First-principles data

With r2SCAN meta-GGA, we obtain for InAs (F-43m) (under a constant hydrostatic tension of 2 GPa, in shear on (111) along [11-2], other stresses relaxed, stress and strain counted from the hydrostatic state) an enthalpy change on shearing to 21% strain at constant pressure of 74.2 meV per atom, an enthalpy change on shearing to 24.5% strain at constant pressure of 97.0 meV per atom, an enthalpy change on shearing to 28% strain at constant pressure of 121.7 meV per atom, an enthalpy change on shearing to 31.5% strain at constant pressure of 147.8 meV per atom, an enthalpy change on shearing to 35% strain at constant pressure of 175.0 meV per atom and an enthalpy change on shearing to 38.5% strain at constant pressure of 203.2 meV per atom.